Computed values

ωB97M-V/SMD//B3LYP-D4 run on intermediate in the aqueous cleavage of the Si-H bond of Si(OH)F2-H by HF, 3 further explicit waters, etchant at 1 mol/L, associative path; at this point: adduct finished: bond order (Wiberg) of the Si–H linkage to the departing fragment = 0.83, partial charge on the central Si from IAO population analysis = 1.76 e, charge of the departing H atom in the intrinsic atomic orbital basis = -0.24 e
ωB97M-V/SMD//B3LYP-D4 run on first transition state in the aqueous cleavage of the Si-H bond of SiH2(GeH3)-H (a cluster model of SiGe) by F⁻, 3 further explicit waters, etchant at 1 mol/L, associative path; at this point: Si-F forms finished: bond order (Wiberg) of the Si–H linkage to the departing fragment = 0.94, partial charge on the central Si from IAO population analysis = 0.59 e, charge of the departing H atom in the intrinsic atomic orbital basis = -0.16 e, Wiberg bond order (WBO) of the forming silicon–fluorine bond = 0.18
ωB97M-V/SMD//B3LYP-D4 run on second transition state in the aqueous oxidation of the Si-H bond of Si(SiH3)(NH2)(OH)-H (a cluster model of silicon with nitrogen) by H2O2, 3 further explicit waters, etchant at 1 mol/L, multistep oxidation; at this point: 3 H transfers finished: bond order (Wiberg) of the Si–H linkage to the departing fragment = 0.84, partial charge on the central Si from IAO population analysis = 1.17 e, charge of the departing H atom in the intrinsic atomic orbital basis = -0.21 e
ωB97M-V/SMD//B3LYP-D4 run on first transition state in the aqueous cleavage of the Si-H bond of Si(OSiH3)(SiH3)(OH)-H (a cluster model of silicon with oxygen) by HF, 3 further explicit waters, etchant at 1 mol/L, associative path; at this point: Si-F forms and 3 H transfers finished: bond order (Wiberg) of the Si–H linkage to the departing fragment = 0.86, partial charge on the central Si from IAO population analysis = 1.26 e, charge of the departing H atom in the intrinsic atomic orbital basis = -0.21 e, Wiberg bond order (WBO) of the forming silicon–fluorine bond = 0.32
ωB97M-V/SMD//B3LYP-D4 run on first transition state in the aqueous oxidation of the Si-H bond of Si(NH2)3-H (a cluster model of hydrogen-rich nitride or polysilazane) by H2O2, 3 further explicit waters, etchant at 1 mol/L, multistep oxidation; at this point: Si-O forms (remark: the vibrations don't confirm a saddle) finished: bond order (Wiberg) of the Si–H linkage to the departing fragment = 0.86, partial charge on the central Si from IAO population analysis = 1.53 e, charge of the departing H atom in the intrinsic atomic orbital basis = -0.19 e, Wiberg bond order (WBO) of the forming silicon–oxygen bond = 0.07
ωB97M-V/SMD//B3LYP-D4 run on the first intermediate in the aqueous cleavage of the Si-H bond of Si(GeH3)F2-H (a cluster model of SiGe) by OH⁻, 3 further explicit waters, etchant at 1 mol/L, associative path; at this point: adduct finished: bond order (Wiberg) of the Si–H linkage to the departing fragment = 0.85, partial charge on the central Si from IAO population analysis = 1.36 e, charge of the departing H atom in the intrinsic atomic orbital basis = -0.23 e, Wiberg bond order (WBO) of the new silicon–oxygen bond = 0.67
ωB97M-V/SMD//B3LYP-D4 run on first transition state in the aqueous cleavage of the Si-H bond of Si(SiH3)(OH)2-H (a cluster model of silicon) by HF, 3 further explicit waters, etchant at 1 mol/L, associative path; at this point: Si-F forms and H transfer finished: bond order (Wiberg) of the Si–H linkage to the departing fragment = 0.87, partial charge on the central Si from IAO population analysis = 1.24 e, charge of the departing H atom in the intrinsic atomic orbital basis = -0.20 e, Wiberg bond order (WBO) of the forming silicon–fluorine bond = 0.20
ωB97M-V/SMD//B3LYP-D4 run on second transition state in the aqueous cleavage of the Si-H bond of Si(OH)F2-H by HF, 3 further explicit waters, etchant at 1 mol/L, associative path; at this point: Si-H breaks and 2 H transfers finished: bond order (Wiberg) of the Si–H linkage to the departing fragment = 0.33, partial charge on the central Si from IAO population analysis = 1.97 e, charge of the departing H atom in the intrinsic atomic orbital basis = -0.25 e
ωB97M-V/SMD//B3LYP-D4 run on first transition state in the aqueous cleavage of the Si-H bond of Si(OH)-H on an edge of a ten-atom cage cut from silicon and capped with H, as on a (100) face (a cluster model of silicon) by OH⁻, 3 further explicit waters, etchant at 1 mol/L, associative path; at this point: Si-O forms finished: bond order (Wiberg) of the Si–H linkage to the departing fragment = 0.83, partial charge on the central Si from IAO population analysis = 0.76 e, charge of the departing H atom in the intrinsic atomic orbital basis = -0.22 e, Wiberg bond order (WBO) of the forming silicon–oxygen bond = 0.15
ωB97M-V/SMD//B3LYP-D4 run on second transition state in the aqueous cleavage of the Si-H bond of Si(OH)2F-H by HF, 3 further explicit waters, etchant at 1 mol/L, associative path; at this point: Si-H breaks and H transfer finished: bond order (Wiberg) of the Si–H linkage to the departing fragment = 0.33, partial charge on the central Si from IAO population analysis = 1.92 e, charge of the departing H atom in the intrinsic atomic orbital basis = -0.24 e
ωB97M-V/SMD//B3LYP-D4 run on first transition state in the aqueous cleavage of the Si-H bond of SiH(SiH3)2-H (a cluster model of silicon) by F⁻, 3 further explicit waters, etchant at 1 mol/L, associative path; at this point: Si-F forms finished: bond order (Wiberg) of the Si–H linkage to the departing fragment = 0.93, partial charge on the central Si from IAO population analysis = 0.38 e, charge of the departing H atom in the intrinsic atomic orbital basis = -0.14 e, Wiberg bond order (WBO) of the forming silicon–fluorine bond = 0.16
ωB97M-V/SMD//B3LYP-D4 run on first transition state in the aqueous cleavage of the Si-H bond of Si(OSiH3)(SiH3)2-H (a cluster model of silicon's native oxide) by HF, 3 further explicit waters, etchant at 1 mol/L, associative path; at this point: Si-F forms and 2 H transfers finished: bond order (Wiberg) of the Si–H linkage to the departing fragment = 0.91, partial charge on the central Si from IAO population analysis = 0.69 e, charge of the departing H atom in the intrinsic atomic orbital basis = -0.16 e, Wiberg bond order (WBO) of the forming silicon–fluorine bond = 0.27
ωB97M-V/SMD//B3LYP-D4 run on first transition state in the aqueous cleavage of the Si-H bond of SiH(SiH3)2-H (a cluster model of silicon) by OH⁻, 4 further explicit waters, etchant at 1 mol/L, associative path; at this point: Si-O forms finished: bond order (Wiberg) of the Si–H linkage to the departing fragment = 0.82, partial charge on the central Si from IAO population analysis = 0.32 e, charge of the departing H atom in the intrinsic atomic orbital basis = -0.25 e, Wiberg bond order (WBO) of the forming silicon–oxygen bond = 0.21
ωB97M-V/SMD//B3LYP-D4 run on the second transition state in the aqueous cleavage of the Si-H bond of Si(AsH2)(SiH3)(OH)-H (a cluster model of silicon with arsenic) by F⁻, 3 further explicit waters, etchant at 1 mol/L, associative path; at this point: Si-H breaks finished: bond order (Wiberg) of the Si–H linkage to the departing fragment = 0.05, partial charge on the central Si from IAO population analysis = 1.20 e, charge of the departing H atom in the intrinsic atomic orbital basis = -0.54 e
ωB97M-V/SMD//B3LYP-D4 run on second transition state in the aqueous cleavage of the Si-H bond of Si(GeH3)3-H (a cluster model of SiGe) by water, 3 further explicit waters, in pure water, associative path; at this point: Si-H breaks and 2 H transfers finished: bond order (Wiberg) of the Si–H linkage to the departing fragment = 0.40, partial charge on the central Si from IAO population analysis = 0.60 e, charge of the departing H atom in the intrinsic atomic orbital basis = -0.30 e
ωB97M-V/SMD//B3LYP-D4 run on second intermediate in the aqueous cleavage of the Si-H bond of SiHF2-H by HF2⁻, 3 further explicit waters, etchant at 1 mol/L, associative path; at this point: adduct finished: bond order (Wiberg) of the Si–H linkage to the departing fragment = 0.73, partial charge on the central Si from IAO population analysis = 1.50 e, charge of the departing H atom in the intrinsic atomic orbital basis = -0.32 e
ωB97M-V/SMD//B3LYP-D4 run on second transition state in the aqueous oxidation of the Si-H bond of Si(NH2)3-H (a cluster model of hydrogen-rich nitride or polysilazane) by peracetic acid, 3 further explicit waters, etchant at 1 mol/L, multistep oxidation; at this point: H-O forms, Si-H breaks and O-O breaks finished: bond order (Wiberg) of the Si–H linkage to the departing fragment = 0.55, partial charge on the central Si from IAO population analysis = 1.58 e, charge of the departing H atom in the intrinsic atomic orbital basis = -0.16 e
ωB97M-V/SMD//B3LYP-D4 run on intermediate in the aqueous oxidation of the Si-H bond of Si(SiH3)(SnH3)(OH)-H (a cluster model of SiGeSn) by peracetic acid, 3 further explicit waters, etchant at 1 mol/L, multistep oxidation; at this point: adduct finished: bond order (Wiberg) of the Si–H linkage to the departing fragment = 0.86, partial charge on the central Si from IAO population analysis = 0.93 e, charge of the departing H atom in the intrinsic atomic orbital basis = -0.18 e
ωB97M-V/SMD//B3LYP-D4 run on the intermediate in the aqueous cleavage of the Si-H bond of Si-H at a corner of a ten-atom cage cut from silicon and capped with H, as on a (111) face (a cluster model of silicon) by OH⁻, 3 further explicit waters, etchant at 1 mol/L, associative path; at this point: adduct finished: bond order (Wiberg) of the Si–H linkage to the departing fragment = 0.90, partial charge on the central Si from IAO population analysis = 0.52 e, charge of the departing H atom in the intrinsic atomic orbital basis = -0.15 e, Wiberg bond order (WBO) of the new silicon–oxygen bond = 0.50
ωB97M-V/SMD//B3LYP-D4 run on aqueous SiH-H on an edge of a ten-atom cage cut from silicon and capped with H, as on a (100) face, before any attack on the bond shown by the dash finished: bond order (Wiberg) of the Si–H linkage to the departing fragment = 0.96, partial charge on the central Si from IAO population analysis = 0.24 e, charge of the departing H atom in the intrinsic atomic orbital basis = -0.10 e, E(HOMO) = -9.508 eV, E(LUMO) (may correspond to a diffuse state) = 0.382 eV
ωB97M-V/SMD//B3LYP-D4 run on the second intermediate in the aqueous cleavage of the Si-H bond of Si(OSiH3)3-H (a cluster model of silicon's native oxide) by H2F3⁻, 3 further explicit waters, etchant at 1 mol/L, associative path; at this point: adduct finished: bond order (Wiberg) of the Si–H linkage to the departing fragment = 0.76, partial charge on the central Si from IAO population analysis = 1.64 e, charge of the departing H atom in the intrinsic atomic orbital basis = -0.30 e
ωB97M-V/SMD//B3LYP-D4 run on second transition state in the aqueous cleavage of the Si-H bond of Si(SiH3)(NH2)(OH)-H (a cluster model of silicon with nitrogen) by water, 3 further explicit waters, in pure water, associative path; at this point: Si-H breaks and 2 H transfers finished: bond order (Wiberg) of the Si–H linkage to the departing fragment = 0.21, partial charge on the central Si from IAO population analysis = 1.40 e, charge of the departing H atom in the intrinsic atomic orbital basis = -0.25 e
ωB97M-V/SMD//B3LYP-D4 run on the intermediate in the aqueous oxidation of the Si-H bond of Si(GeH3)2F-H (a cluster model of SiGe) by peracetic acid, 3 further explicit waters, etchant at 1 mol/L, multistep oxidation; at this point: adduct finished: bond order (Wiberg) of the Si–H linkage to the departing fragment = 0.90, partial charge on the central Si from IAO population analysis = 0.85 e, charge of the departing H atom in the intrinsic atomic orbital basis = -0.18 e, Wiberg bond order (WBO) of the new silicon–oxygen bond = 0.40
ωB97M-V/SMD//B3LYP-D4 run on first transition state in the aqueous cleavage of the Si-H bond of SiH(SiH3)2-H (a cluster model of silicon) by HF2⁻, 4 further explicit waters, etchant at 1 mol/L, associative path; at this point: Si-F forms finished: bond order (Wiberg) of the Si–H linkage to the departing fragment = 0.94, partial charge on the central Si from IAO population analysis = 0.38 e, charge of the departing H atom in the intrinsic atomic orbital basis = -0.14 e, Wiberg bond order (WBO) of the forming silicon–fluorine bond = 0.16